First-principles data

* Cr4VTe8 (P-3m1, #164), antimony replacing tellurium (Sb_Te) (4-fold site), 1 out of 16: GGA-PBEsol substitution energy 0.59 eV